## ordered Sn0.875Ge0.125O2 in Immm
DFT-HSE06 results
calculated E_gap: 2.84 eV